First-principles data

InH2F [P4/mmm] by DFT-PBEsol → a 3.766 Å, unit-cell parameter c 4.302 Å, mass density 3.697 g cm⁻³, mean nearest-neighbor separation 1.950 Å, shortest In–neighbor distance in the first coordination shell 1.883 Å, longest In bond length in the first coordination shell 1.883 Å
RuCoNiSi6 [P3m1] by DFT-PBE → a 3.838 Å, unit-cell parameter c 9.700 Å, mass density 5.195 g cm⁻³, mean nearest-neighbor separation 2.334 Å
Si2GeO6 [C222] by DFT-PBE → a 5.167 Å, b-axis lattice constant 9.103 Å, unit-cell parameter c 5.700 Å, mass density 2.785 g cm⁻³, mean nearest-neighbor separation 1.637 Å, shortest Ge–neighbor distance in the first coordination shell 1.744 Å
LaNiAl [Pnma] by DFT-PBE → a 7.158 Å, b-axis lattice constant 4.205 Å, unit-cell parameter c 15.96 Å
KNaO8I2 [R-3m] by DFT-PBEsol → a 5.965 Å, unit-cell parameter c 19.89 Å, mass density 3.607 g cm⁻³, mean nearest-neighbor separation 1.926 Å
ordered MoReS3.5Se0.5 [P3m1] by PBE+D3(BJ) → a 3.145 Å, unit-cell parameter c 24.20 Å, mass density 6.950 g cm⁻³, mean nearest-neighbor separation 2.406 Å
ordered In0.5GaAl0.5O3 [R3], -0.5% (0001) biaxial strain by DFT-PBE → a 5.107 Å, unit-cell parameter c 13.87 Å, mass density 5.999 g cm⁻³, mean nearest-neighbor separation 1.950 Å, shortest Al–neighbor distance in the first coordination shell 1.927 Å, longest Al bond length in the first coordination shell 1.959 Å
La2NiZnS6 [R-3], external pressure of 1 GPa by DFT-PBE → a 6.896 Å, unit-cell parameter c 14.39 Å, mass density 4.995 g cm⁻³, mean nearest-neighbor separation 2.439 Å, shortest La–neighbor distance in the first coordination shell 2.866 Å, longest La bond length in the first coordination shell 3.627 Å